gas-phase exchange Mo(CH2CHCH2)Cp(CO)2 + Al(CH3)2Cl = MoCpCl(CO)2 + Al(CH2CHCH2)(CH3)2
functional: transition-state theory with Eckart tunneling on PBE0-D3(BJ)//ωB97X-D3(BJ)
remark: not checked against measurements; one step's saddle wasn't found in DFT
log₁₀ of the rate coefficient in cm³ molecule⁻¹ s⁻¹ at 100 °C in the high-pressure limit: -33.2
log₁₀ of the rate coefficient in cm³ molecule⁻¹ s⁻¹ at 200 °C in the high-pressure limit: -27.9
log₁₀ of the rate coefficient in cm³ molecule⁻¹ s⁻¹ at 300 °C in the high-pressure limit: -24.8
log₁₀ of the rate coefficient in cm³ molecule⁻¹ s⁻¹ at 400 °C in the high-pressure limit: -23.2

indium monophosphide, N-O pair (N_{P}–O_{P}), charge 0, spin 1/2, about Cs symmetry, nucleus: P with 4 In at 2.55 to 2.60 Å, 4.44 Å from the atom with the most spin, mean of 2 alike
functional: HSE06 hybrid DFT
remark: the isotropic part lacks core polarization
³¹P principal hyperfine coupling constant (smallest in magnitude): 45.2 MHz
intermediate-magnitude principal value of the ³¹P hyperfine tensor: 45.8 MHz
largest-magnitude principal value of the ³¹P hyperfine tensor: 57.9 MHz

monoclinic gallium sesquioxide, Bi substituting for Ga, octahedral Ga site, neutral charge state, defect concentration 1 × 10²⁰ cm⁻³, directionally averaged
functional: r²SCAN + T-matrix and Boltzmann transport
remark: this method missed its lab check; probably a little high, from the phonon mesh
relative reduction in κph (300 K): 36 %
increase in thermal resistivity at 300 K: 30 m K/kW

wurtzite GaN with Be on 12.5% of the cation sites and Ge on 12.5% of the cation sites, stress-free, one quasi-random Ga36Be6Ge6N48 cell, lowest unconstrained path found for polarization reversal in 48 formula units
functional: r²SCAN+rVV10
cell volume per cation at the saddle point: 22.14 Å^3
(c/a)_TS: 1.651
calculated band gap (at the transition state): 2.1 eV

reaction HCOOH* → HCO* + OH* on Ru(0001) precovered with 0.6 cymene per nm², 1.59 nm² cell, cymene: p-cymene
functional: r²SCAN+rVV10//rev-vdW-DF2
remark: not checked against measurements; an adsorbed state may be short-lived
surface reaction energy ΔE, each adsorbate in its own cell: -0.55 eV

O-site vacancy in the amorphous phase of SnO2, 20 sampled electron trap sites, EF at the CBM
functional: HSE06 (relaxed in HSE06)
remark: a learned potential made the glass; not checked against measurements
share of sites most stable in charge state +2: 90 %
share of sites most stable in charge state 0: 10 %

In-Ga-O in the amorphous phase (In:Ga at. ratio 1:2), O atom (bonded to 1 In and 3 Ga; 3.01 Å from the defect) at an O vacancy holding one H (charge -1; as H on metal; the missing O was bonded to 2 In and 1 Ga; nearest metals Ga at 1.6 Å, In at 2.4 Å, In at 2.5 Å, Ga at 3.2 Å and Ga at 3.4 Å)
functional: r2SCAN meta-GGA
remark: such values missed their lab check; a learned potential made the glass; metals trap two of the electrons, and in HSE06 such forms are almost never as stable as charge +1; includes a lasting rearrangement of the glass
¹⁷O quadrupole coupling constant (C_Q): 3.73 MHz
ηQ: 0.54

Si(100)-(2×1), with one H on each dimer atom, reaction Si-H* + InCl3 → Si-InCl2* + HCl (ligand exchange on a hydrogen-ended surface), 1.18 nm² cell
functional: r²SCAN+rVV10
remark: not checked against measurements
adsorption energy E_ads of the reactant (negative = exothermic): -0.74 eV

CH3CH(CH3)OH* → CH3C(CH3)OH* + H* on Rh(111) already carrying 3.0 × 10¹⁴ PF3/cm², in-plane cell area 1.01 nm²
functional: harmonic transition-state theory on rev-vdW-DF2
remark: this method missed its lab check on clean surfaces' barriers; may be too fast, as any rise to the separated fragments isn't counted
log₁₀ of the forward rate constant kf (s⁻¹) at 200 °C: 5.5
log₁₀ of the forward rate constant kf (s⁻¹) at 300 °C: 6.7
log₁₀ of the forward rate constant kf (s⁻¹) at 400 °C: 7.6

NiSi2(111) (Si-terminated)/WC-type TaN(0001) (Ta-terminated) CSL interface with S in place of Ni, one impurity atom per 0.88 nm², near-coincidence match of 7:12 surface cells, in-plane rotation 10.9°, misfit accommodated by straining TaN -1% and -1%
functional: RPBE
remark: the same calculation in r2SCAN missed its lab check; an idealized interface, with no sites tried inside the TaN; the conductor would break within itself first
Rice-Wang change in cleavage work per impurity atom (negative when embrittling), impurity left on the NiSi2 side of the cleaved interface: -1.05 eV

cubic BN (F-43m) with O on 3.12% of the N sites (2.7×10²¹ cm⁻³), periodic array of neutral dopants, at the undoped r2SCAN lattice, no spin-orbit coupling
functional: HSE06 on r²SCAN geometries
remark: this method missed its lab check
calculated host band gap change from the same number of free electrons alone (jellium countercharge, no dopant atoms): -0.117 eV
Drude effective mass of the pure host with as many conduction electrons on a homogeneous positive background: 0.420 mₑ
unscreened plasma frequency of the undoped host with the same number of electrons in a jellium background: 2.95 eV

gaseous Pt(C2Me2)(CO)2, name: (2-butyne)dicarbonylplatinum
functional: ωB97M-V//ωB97X-D3(BJ)
remark: not checked against measurements; more diffuse functions might bind the anion more; the ion is at best metastable
AEA: -0.02 eV
vertical detachment energy (VDE) of the anion: 0.06 eV

bare Pd(111), C atom (in C2H6Al; bonded to 3 H and Al) of the adsorbed product of the step AlMe3 → AlMe2* + Me*, coverage 0.95 per nm²
functional: r²SCAN ΔSCF on r²SCAN+rVV10 geometries
remark: its lab check passed, but had no case like this; the product may have lower forms
C 1s core-level binding energy (CLBE, Fermi-level reference, aligned to one measured peak): 283.27 eV

near-interface Ga_As in the pseudomorphic In0.5Ga0.5As/InP(001) heterostructure, 9.6 Å into In0.5Ga0.5As from interface no. 2, site having 2 Ga and 2 In atoms as bonding partners
functional: HSE06 hybrid DFT
remark: one site in one model; one charge is only metastable; this method missed its lab check
trap energy ET − Ev in In0.5Ga0.5As band-edge reference, vertical transition -1 → -2: 0.99 eV
reorganisation energy released in charge state -2 after vertical charge transition from -1: 0.23 eV
trap energy ET − Ev in In0.5Ga0.5As band-edge reference, vertical transition -2 → -1: 0.55 eV
reorganisation energy released in charge state -1 after vertical charge transition from -2: 0.22 eV
1D configuration coordinate offset ΔQ, charge states -1/-2: 4.2 amu^½ Å

amorphous In-Ga-Zn oxide (In:Ga:Zn = 4:1:1), metal atom (of those within 4 Å) whose 1s level changes most at an O vacancy (charge +2)
functional: HSE06 ΔSCF on r²SCAN geometries
remark: not checked against measurements; a learned potential made the glass; most sites include a lasting rearrangement of the glass
1σ scatter in ΔEB(In 3d) over 22 sites where the atom is In: 0.37 eV

outward O diffusion step at the CoAl(110) surface terminated by Al and Co, O coverage 4.4 atoms/nm² (3 per cell), most weakly bound atom moving from its most stable subsurface site (depth ≤ 2.15 Å) to its most stable surface site, the rest staying adsorbed
functional: BEEF-vdW on rescaled rev-vdW-DF2 geometries
remark: not checked against measurements; a lower route may have been missed; the saddle leads to a state with another adatom moved
overall activation barrier Ea (not ZPE-corrected): 0.55 eV